Simulation summary

compound	symmetry	system	functional	remark	result	experiment
K2 O4 P1 Tl1	No. 44	-0.75% biaxial strain in the (001) plane	HSE06+BSE	-	EB of the lowest-lying direct exciton 0.920 eV; E_opt (first bright exciton) 4.126 eV; n(589 nm) with excitonic effects 1.942	-
La2 O12 Pb2 W2 Zn1	No. 148	-	HSE06+BSE	doubtful	EB of the lowest-lying direct exciton 0.464 eV; E_opt (first bright exciton) 3.609 eV; n(589 nm) with excitonic effects 2.481	-
Cl	No. 64	at 1.5 GPa	G0W0+BSE	-	EB of the lowest-lying direct exciton 2.538 eV; E_opt (first bright exciton) 5.575 eV; n(589 nm) with excitonic effects 1.801	-
tetragonal scheelite LuNbO₄	-	-	HSE06+BSE	doubtful	EB of the lowest-lying direct exciton 0.813 eV; E_opt (first bright exciton) 5.074 eV; n(589 nm) with excitonic effects 2.221	-
BaSrGa2F10	C2	-	HSE06+BSE	-	EB of the lowest-lying direct exciton 2.180 eV; E_opt (first bright exciton) 6.388 eV; n(589 nm) with excitonic effects 1.503	-
SrO2	I4/mmm	at 3 GPa	HSE06+BSE	-	EB of the lowest-lying direct exciton 1.562 eV; n(589 nm) with excitonic effects 1.892	-
B1 O3 Y1	No. 167	-	HSE06+BSE	-	EB of the lowest-lying direct exciton 0.915 eV; E_opt (first bright exciton) 6.165 eV; 589 nm reflectivity 9.199 %; n at 589 nm 1.871	-
ZrGeO4	P4/nbm	-	G0W0+BSE	-	EB of the lowest-lying direct exciton 0.611 eV; E_opt (first bright exciton) 4.966 eV; n(589 nm) with excitonic effects 2.213	-
POF	P21	+1.2% uniaxial strain along [001]	HSE06+BSE	-	EB of the lowest-lying direct exciton 1.627 eV; E_opt (first bright exciton) 4.024 eV; n(589 nm) with excitonic effects 1.802	-
Ag1 F6 Rb2 Y1	No. 225	-	HSE06+BSE	-	EB of the lowest-lying direct exciton 2.816 eV	-
B2 Mg1 O4	No. 87	-	HSE06+BSE	-	EB of the lowest-lying direct exciton 1.035 eV; n(589 nm) with excitonic effects 1.671	B2 Mg1 O4 (phase not stated): refractive index 1.66 (at 589 nm, greatest principal value)
CaHF	P-43m	-	HSE06+BSE	-	EB of the lowest-lying direct exciton 1.582 eV; E_opt (first bright exciton) 3.470 eV; lowest photon energy hν with α ≥ 10 μm⁻¹ 3.322 eV; 589 nm reflectivity 8.586 %; n at 589 nm 1.829	-
Si2H7NS	Cc	-	G0W0+BSE	-	EB of the lowest-lying direct exciton 0.678 eV; E_opt (first bright exciton) 4.662 eV; n(589 nm) with excitonic effects 1.904	-
CH₄	No. 217	at 1 GPa	HSE06+BSE	-	EB of the lowest-lying direct exciton 1.741 eV; E_opt (first bright exciton) 7.959 eV; n(589 nm) with excitonic effects 1.580	-
Mo1 O8 Pb2 W1	No. 82	-	HSE06+BSE	-	EB of the lowest-lying direct exciton 0.589 eV; E_opt (first bright exciton) 3.687 eV; n(589 nm) with excitonic effects 2.450	-
MnCN2	P63/mmc	-	G0W0+BSE	not the ground state	EB of the lowest-lying direct exciton 0.513 eV; n(589 nm) with excitonic effects 2.031	-
CH₃Br	No. 36	-	HSE06+BSE	-	EB of the lowest-lying direct exciton 2.616 eV; E_opt (first bright exciton) 5.006 eV; n(589 nm) with excitonic effects 1.712	-
Ba1 O6 Ru1 Sb1	No. 149	-	HSE06+BSE	-	EB of the lowest-lying direct exciton 0.951 eV	-
Cs1 H1 Te1	No. 11	-	HSE06+BSE	-	EB of the lowest-lying direct exciton 1.273 eV	-
Ca1 Cl8 Mg1 Sr2	No. 65	-	HSE06+BSE	-	EB of the lowest-lying direct exciton 1.030 eV; n(589 nm) with excitonic effects 1.805	-
SeF6	Im-3m	at 6 GPa	G0W0+BSE	-	EB of the lowest-lying direct exciton 3.666 eV; E_opt (first bright exciton) 7.008 eV; n(589 nm) with excitonic effects 1.439	-
Sr3Sb2O8	R-3m	+2% biaxial strain in the (0001) plane	G0W0+BSE	-	EB of the lowest-lying direct exciton 0.976 eV; E_opt (first bright exciton) 4.392 eV; n(589 nm) with excitonic effects 1.846	-
CaS₂C₂O₆H₆	No. 148	on the lattice of CaS2C2O6F6	HSE06+BSE	-	EB of the lowest-lying direct exciton 1.468 eV; n(589 nm) with excitonic effects 1.526	-
Nb1 O6 Sc1 Sr2	No. 225	-	HSE06+BSE	-	EB of the lowest-lying direct exciton 0.521 eV; n(589 nm) with excitonic effects 2.274	-
B1 I3	No. 176	at 4 GPa	HSE06+BSE	-	EB of the lowest-lying direct exciton 0.660 eV	-
CH₄N₂Se	No. 14	on the lattice of CH4N2S	HSE06+BSE	-	EB of the lowest-lying direct exciton 1.698 eV; n(589 nm) with excitonic effects 1.902	-
Rb2Ag2TiSe4	C222	-	HSE06+BSE	-	EB of the lowest-lying direct exciton 0.547 eV	-
C1 Se2	No. 33	-	G0W0+BSE	-	EB of the lowest-lying direct exciton 1.581 eV; E_opt (first bright exciton) 3.140 eV; n(589 nm) with excitonic effects 2.127	-
B2 Ga1 Lu1 O6	No. 148	+3% biaxial strain in the (0001) plane	HSE06+BSE	doubtful	EB of the lowest-lying direct exciton 1.093 eV; E_opt (first bright exciton) 5.759 eV; n(589 nm) with excitonic effects 1.935	-
Sr2SnH8	C2/m	-	G0W0+BSE	-	EB of the lowest-lying direct exciton 0.701 eV; n(589 nm) with excitonic effects 2.028	-
C₆H₂B₂Cl₂O₄	No. 2	at 6 GPa	HSE06+BSE	-	EB of the lowest-lying direct exciton 1.018 eV; E_opt (first bright exciton) 3.314 eV; n(589 nm) with excitonic effects 2.056	-
Br2 Ge1 H2	No. 12	-	HSE06+BSE	-	EB of the lowest-lying direct exciton 0.505 eV; n(589 nm) with excitonic effects 2.516	-